crystal; space group; case; theory; remark; result
Al2Cu; I4/mcm, tetragonal; O–O interstitial–interstitial complex, theta-phase crystal structure, 96 atomic sites per supercell; PBEsol on rescaled r²SCAN geometries; not checked against measurements; binding energy Eb in the most energetically favorable arrangement identified (positive values indicate attraction) 0.394 eV
single Re atom on defective monolayer h-BN (divacancy, free-standing); -; -; r²SCAN+rVV10; "this method missed its lab check; a second code binds it more weakly"; "Eb at the lowest-energy site, relative to the free atom (positive = bound) 8.73 eV; saddle-point energy for permeation relative to the free atom -7.83 eV"